| compound | symmetry | method | reflectance (450 nm) [%] | reflectance (550 nm) [%] | reflectance (633 nm) [%] | reflectance (650 nm) [%] |
|---|---|---|---|---|---|---|
| GaRuCu2 | P4/mmm | r2SCAN | 46 | 53 | 57 | 57 |